r²SCAN gives Ta3AlN6 (Cmcm, #63) a heat of formation of -1.2 eV/atom.